Computed values

Compound & Case & Theory & Remark & Closest bonding distance of adsorbate C to surface Zr [Å] & Closest bonding distance of adsorbate H to surface Zr [Å] & Closest bonding distance of adsorbate N to surface Zr [Å] & Closest bonding distance of adsorbate Ta to surface F [Å] & Largest change in Ta–N bond distance upon adsorption [Å] & Largest change in C–N bond distance upon adsorption [Å] \\
\hline
Ta(NMe2)5 adsorbed on fluorinated monoclinic ZrO2(-111), with 18.0 F per nm² & coverage 0.75 per nm², intact & r2SCAN+rVV10 & the surface is metastable, as it has a lower form; a bond of the surface opens & 2.56 & 2.35 & 2.19 & 2.10 & 0.244 & 0.029 \\